hybrid DFT (HSE06) predicts that C substituting for B neighboring a N monovacancy in hexagonal BN (at the measured lattice, charge -1, spin 1/2, about C1 symmetry, nucleus: B with 3 N at 1.42 to 1.47 Å, 2.42 Å from the atom with the most spin) (remark: this charge is never the stable one; in a test radical the isotropic part was over 25% off the all-electron value) has an A(¹¹B) principal value (smallest in magnitude) of 0.01 MHz, a middle ¹¹B hyperfine tensor eigenvalue (ordered by magnitude) of -2.43 MHz, a boron-11 HFC principal value (largest in magnitude) of 3.73 MHz and a core-polarization contribution to the ¹¹B isotropic hyperfine coupling constant of -3.17 MHz. hybrid DFT (HSE06) predicts that B substituting for Si neighboring Hf substituting for Si in β-Si₃N₄ (charge 0, spin 1/2, about Cs symmetry, nucleus: B with 4 N at 1.56 to 1.69 Å, part of the defect, 1.59 Å from the atom with the most spin) (remark: in a test radical the isotropic part was over 25% off the all-electron value) has an A(¹¹B) principal value (smallest in magnitude) of -13.5 MHz, a middle ¹¹B hyperfine tensor eigenvalue (ordered by magnitude) of -19.0 MHz, a boron-11 HFC principal value (largest in magnitude) of -20.6 MHz and a core-polarization contribution to the ¹¹B isotropic hyperfine coupling constant of 1.91 MHz.